[r²SCAN-D4//ωB97X-D3(BJ)] polar dissociation of an isolated ZrH₃(SH) molecule to ZrH₃⁺ and SH⁻ by electron impact (remark: not checked against measurements): thermochemical threshold energy at 0 K = 9.31 eV
[B2GP-PLYP-D3(BJ)//ωB97X-D3(BJ)] neutral loss of NSi₂H₆ on electron ionization of gaseous SiH₂(NSi₂H₆) (products: SiH₂⁺ + NSi₂H₆ + 2 e⁻) (remark: not checked against measurements): thermochemical threshold energy at 0 K = 12.77 eV
[CCSD(T)//ωB97X-D3(BJ)] process ZrF₂Cl₂(g) + e⁻ → ZrF₂Cl(g) + Cl⁺(g) + 2e⁻ (remark: not checked against measurements): thermochemical threshold energy at 0 K = 17.90 eV
[B2GP-PLYP-D3(BJ)//ωB97X-D3(BJ)] F⁻ formation from CF₃OCF=CF₂ by gas-phase DEA with CF₃OCCF₂ as the neutral co-product, parent molecule: perfluoro(methyl vinyl ether) (remark: not checked against measurements): thermochemical threshold energy at 0 K = 1.84 eV
[PBE0-D3(BJ)//ωB97X-D3(BJ)] e + Si(SiH₃)F₂ → F + Si(SiH₃)F+ + 2e (dissociative ionization, gas phase) (remark: not checked against measurements): thermochemical threshold energy at 0 K = 13.53 eV
[ωB97M-V//ωB97X-D3(BJ)] gas-phase ion-pair formation e⁻ + BMe2(OiPr) → BMe2⁺ + OiPr⁻ + e⁻ (remark: not checked against measurements): thermochemical threshold energy at 0 K = 10.08 eV
[r²SCAN-D4//ωB97X-D3(BJ)] gas-phase dissociative ionization e⁻ + MoO2Cl(NEt2) → MoO2Cl⁺ + NEt2 + 2 e⁻ (remark: not checked against measurements): thermochemical threshold energy at 0 K = 12.85 eV
[PBE0-D3(BJ)//ωB97X-D3(BJ)] gas-phase ion-pair dissociation e⁻ + RhHCl → RhH⁺ + Cl⁻ + e⁻ (remark: not checked against measurements): thermochemical threshold energy at 0 K = 8.18 eV
[B2GP-PLYP-D3(BJ)//ωB97X-D3(BJ)] gas-phase ion-pair formation e⁻ + GeMe2Br2 → GeMeBr2⁻ + CH3⁺ + e⁻ (remark: not checked against measurements): thermochemical threshold energy at 0 K = 10.10 eV
[ωB97M-V//ωB97X-D3(BJ)] gas-phase dissociative ionization e⁻ + HfCl(NMe2) → Hf(NMe2) + Cl⁺ + 2 e⁻ (remark: not checked against measurements; the spin-orbit correction may lower a closed shell slightly too much): thermochemical threshold energy at 0 K = 18.22 eV
[PBE0-D3(BJ)//ωB97X-D3(BJ)] gas-phase ion-pair dissociation e⁻ + HNiPr₂ → (CH₃)₂CHNHC(CH₃)₂⁺ + H⁻ + e⁻, parent molecule: diisopropylamine (remark: not checked against measurements): thermochemical threshold energy at 0 K = 7.87 eV
[B2GP-PLYP-D3(BJ)//ωB97X-D3(BJ)] e + AlOF₂ → O + AlF₂+ + 2e (dissociative ionization, gas phase) (remark: not checked against measurements): thermochemical threshold energy at 0 K = 13.16 eV
[B2GP-PLYP-D3(BJ)//ωB97X-D3(BJ)] gas-phase ion-pair formation e⁻ + AlEt2 → AlEt⁺ + C2H5⁻ + e⁻ (remark: not checked against measurements): thermochemical threshold energy at 0 K = 9.37 eV
[r²SCAN-D4//ωB97X-D3(BJ)] gas-phase dissociative ionization e⁻ + AsH2(iPr) → AsH2 + iPr⁺ + 2 e⁻ (remark: not checked against measurements): thermochemical threshold energy at 0 K = 9.62 eV
[B2GP-PLYP-D3(BJ)//ωB97X-D3(BJ)] process SiClBrI₂(g) + e⁻ → SiClI₂(g) + Br⁺(g) + 2e⁻ (remark: not checked against measurements): thermochemical threshold energy at 0 K = 15.30 eV
[ωB97M-V//ωB97X-D3(BJ)] process MnI₃(g) + e⁻ → MnI₂(g) + I⁺(g) + 2e⁻ (remark: not checked against measurements; includes a large, rough spin-orbit shift; spin-contaminated): thermochemical threshold energy at 0 K = 11.05 eV